DFT results

HSE06-D3(BJ)//r2SCAN+rVV10 run on (10-14)-oriented MgCl2 surface, reaction Mg* + 2 Cl* + 2 CF3COOH(g) → Mg vacancy + Mg(CF3COO)2(g) + 2 HCl(g) at a top Mg atom (originally bonded to 5 Cl), lateral cell area of 1.56 nm² (remark: r2SCAN+rVV10 missed its lab check on which materials etch) finished: overall reaction energy per atom removed = 3.05 eV
rev-vdW-DF2//r2SCAN+rVV10 run on bare (0001) surface of α-Al2O3, reaction Al* + 3 Hhfac(g) → Al vacancy holding 3 H + Al(hfac)3(g) at a top Al atom (originally bonded to 3 O), lateral cell area of 1.37 nm² (remark: r2SCAN+rVV10 missed its lab check on which materials etch) finished: overall reaction energy per atom removed = -3.13 eV
RPBE//r2SCAN+rVV10 run on (10-14)-oriented NiCl2 surface, reaction Ni* + 2 Cl* + iPrOH(g) → Ni vacancy + NiCl(OiPr)(g) + HCl(g) at a top Ni atom (originally bonded to 5 Cl), lateral cell area of 1.44 nm² (remark: r2SCAN+rVV10 missed its lab check on which materials etch) finished: overall reaction energy per atom removed = 1.90 eV
rev-vdW-DF2//r2SCAN+rVV10 run on Cu(111) with an adatom, reaction Cu* + 2 HCOOH(g) → Cu(HCOO)2(g) + H2(g) at the added Cu atom (originally bonded to 3 Cu), 1.37 nm² cell (remark: not checked against measurements) finished: overall reaction energy per atom removed = 0.95 eV
r2SCAN+rVV10 run on surface-chlorinated monoclinic HfO2(-111) (Cl coverage: 9.2 atoms/nm²), reaction Hf* + 4 Cl* + 2 Hacac(g) → Hf vacancy + HfCl2(acac)2(g) + 2 HCl(g) at a top Hf atom (originally bonded to 4 O and 3 Cl), lateral cell area of 1.31 nm² (remark: this method missed its lab check on which materials etch; includes the strain of a crowded layer; may include a rearrangement of the surface) finished: overall reaction energy per atom removed = 0.52 eV
HSE06-D3(BJ)//r2SCAN+rVV10 run on β-ZrF4(100) surface, reaction Zr* + 4 F* + HBr(g) → Zr vacancy + ZrF3Br(g) + HF(g) at a top Zr atom (originally bonded to 6 F), lateral cell area of 1.54 nm² (remark: r2SCAN+rVV10 missed its lab check on which materials etch) finished: overall reaction energy per atom removed = 3.22 eV
ωB97M-V//r2SCAN+rVV10 run on HfF4(100) with a single extra HfF4 formula unit, reaction Hf* + 4 F* + NH3(g) → HfF4(NH3)(g) at the added Hf atom (originally bonded to 6 F), lateral cell area of 1.52 nm² (remark: not checked against measurements) finished: overall reaction energy per atom removed = 1.05 eV
rev-vdW-DF2//r2SCAN+rVV10 run on (110)-oriented ZnF2 surface, reaction Zn* + 2 F* + CH3OH(g) → Zn vacancy + ZnF(OCH3)(g) + HF(g) at a top Zn atom (originally bonded to 5 F), lateral cell area of 1.65 nm² (remark: r2SCAN+rVV10 missed its lab check on which materials etch) finished: overall reaction energy per atom removed = 3.42 eV